[PET-MAD-S 1.6 (machine-learned potential)] magnesium cadmium palladium silicide (MgCdPd₃Si) (No. 160): mean atomic volume = 16.3 A^3/atom